| Formula | Space group | Case | Functional | Remark | Nearest-neighbour distance d_NN of K (neighbour: O), charge -1 [Å] | K off-site displacement, q = -1 [Å] |
|---|---|---|---|---|---|---|
| ferroelectric LiNbO3 | R3c | K on Li's site | r2SCAN | this charge state isn't settled | 2.30 | 0.52 |